With AFQMC on the volume (with the RPA's size correction), we obtain for tetragonal Al2GeTe (I-42d) a bulk modulus by AFQMC of 57.5 GPa, a volume by AFQMC of 26.60 Å³ per atom and a correction by AFQMC to the volume of -0.6 %.

Calculations on rhombohedral Rb3Ag3Bi2 (R-3m) with r²SCAN+rVV10 yield a density of 6.13 g/cm³, an energy above competing phases of 9 meV/atom and a cohesive energy of 2.44 eV/atom.